When the fcc Cu(111) / 3 atomic planes of hcp Ti(0001) / 7 atomic planes of N-terminated rock-salt TiN(111) / fcc Cu(111) junction (listed from the bottom up, matched at 13:9:9:13 surface cells, strained by up to 2.1%, each crystal's close-packed rows turned from the last one's by 14° then 0° then 14°, the two leads aligned) is calculated with r²SCAN (remark: an idealized interface), the interlayer spacing (between the TiN and the upper Cu) is 1.75 Å, the shortest N-Cu distance (between the TiN and the upper Cu) is 1.91 Å and the shortest Ti-Cu distance (between the TiN and the upper Cu) is 2.75 Å.
When the contact between (111)-oriented fcc Rh and (010)-oriented MnP-type NiSi (from bottom to top, interface supercell of 23:5 surface cells, strain no more than 0.4%, close-packed rows 3° off those of the crystal before) is calculated with r²SCAN (remark: an idealized interface; a lower structure may exist), the interlayer spacing (between the lower Rh and the upper NiSi) is 2.02 Å, the shortest Rh-Si distance (between the lower Rh and the upper NiSi) is 2.28 Å and the shortest Rh-Ni distance (between the lower Rh and the upper NiSi) is 2.44 Å.
When the rock-salt TaC(001) / bcc W(110) junction (from bottom to top, interface supercell of 5:7 surface cells, strain no more than 0.3%, close-packed rows 9° off those of the crystal before) is calculated with r²SCAN (remark: an idealized interface), the interlayer spacing (between the lower TaC and the upper W) is 2.17 Å, the shortest C-W distance (between the lower TaC and the upper W) is 2.13 Å and the shortest Ta-W distance (between the lower TaC and the upper W) is 2.65 Å.
We ran r²SCAN on the bcc Mo(110) / 1 atomic plane of bcc Ta(110) / bcc Mo(110) junction (listed from the bottom up, strained by up to 3.1%, close-packed rows parallel) (remark: an idealized interface) and found that its interlayer spacing (between the Ta and the upper Mo) is 2.28 Å and its shortest Ta-Mo distance (between the Ta and the upper Mo) is 2.79 Å.
When the hcp Ru(0001) / 4 atomic planes of bcc Mo(110) / hcp Ru(0001) junction (listed from the bottom up, matched at 15:14:15 surface cells, strained by up to 1.8%, each crystal's close-packed rows turned from the last one's by 11° then 11°) is calculated with r²SCAN (remark: an idealized interface), the interlayer spacing (between the lower Ru and the Mo) is 2.28 Å and the shortest Ru-Mo distance (between the lower Ru and the Mo) is 2.45 Å.
We ran r²SCAN on the hcp Ru(0001) / 4 atomic planes of CsCl-type RuAl(110) / hcp Ru(0001) junction (stacking listed from the bottom, 15:8:15 coincidence supercell, up to 2.6% strain, close-packed rows aligned) (remark: an idealized interface) and found that its interlayer spacing (between the RuAl and the upper Ru) is 2.23 Å, its shortest Al-Ru distance (between the RuAl and the upper Ru) is 2.61 Å and its shortest Ru-Ru distance (between the RuAl and the upper Ru) is 2.55 Å.
When the hcp-Os(0001)/bcc-Mo(110) interface (from bottom to top, interface supercell of 15:14 surface cells, strain no more than 0.7%, close-packed rows 11° off those of the crystal before) is calculated with r²SCAN (remark: an idealized interface), the interlayer spacing (between the lower Os and the upper Mo) is 2.32 Å and the shortest Os-Mo distance (between the lower Os and the upper Mo) is 2.50 Å.
We ran r²SCAN on the MnP-type NiSi(010) / rock-salt TiN(001) junction (from bottom to top, interface supercell of 5:16 surface cells, strain no more than 2.4%, close-packed rows 3° off those of the crystal before) (remark: an idealized interface; a lower structure may exist) and found that its interlayer spacing (between the lower NiSi and the upper TiN) is 2.28 Å, its shortest Si-N distance (between the lower NiSi and the upper TiN) is 1.86 Å, its shortest Si-Ti distance (between the lower NiSi and the upper TiN) is 2.61 Å, its shortest Ni-N distance (between the lower NiSi and the upper TiN) is 1.89 Å and its shortest Ni-Ti distance (between the lower NiSi and the upper TiN) is 2.59 Å.
We ran r²SCAN on the bcc Mo(110) / Al3-terminated C15 Al2La(111) junction (listed from the bottom up, matched at 12:3 surface cells, strained by up to 2.7%, close-packed rows parallel) (remark: an idealized interface) and found that its interlayer spacing (between the lower Mo and the upper Al2La) is 2.13 Å, its shortest Mo-Al distance (between the lower Mo and the upper Al2La) is 2.59 Å and its shortest Mo-La distance (between the lower Mo and the upper Al2La) is 3.73 Å.
We ran r²SCAN on the W2N (fcc metal with ordered N in half of its octahedral holes)(001) / bcc W(110) junction (from bottom to top, interface supercell of 3:8 surface cells, strain no more than 2.3%, close-packed rows 8° off those of the crystal before) (remark: an idealized interface; a lower structure may exist) and found that its interlayer spacing (between the lower W2N and the upper W) is 2.66 Å, its shortest N-W distance (between the lower W2N and the upper W) is 3.47 Å and its shortest W-W distance (between the lower W2N and the upper W) is 2.67 Å.
We ran r²SCAN on the bcc Mo(110) / 4 atomic planes of fcc Al(111) / bcc Mo(110) junction (bottom → top, ε$_{max}$ = 2.8%, close-packed rows ∥) (remark: an idealized interface; a layer is distorted or partly rebuilt) and found that its interlayer spacing (between the lower Mo and the Al) is 2.14 Å and its shortest Mo-Al distance (between the lower Mo and the Al) is 2.63 Å.
When the hcp Ru(0001) / 3 atomic planes of N-terminated rock-salt TiN(111) / CsCl-type RuAl(110) junction (stack listed bottom to top, 12:10:6 surface unit cells, maximum strain 3.8%, twist between close-packed rows of successive crystals 27° then 21°) is calculated with r²SCAN (remark: an idealized interface), the interlayer spacing (between the lower Ru and the TiN) is 1.64 Å, the shortest Ru-N distance (between the lower Ru and the TiN) is 1.94 Å and the shortest Ru-Ti distance (between the lower Ru and the TiN) is 2.73 Å.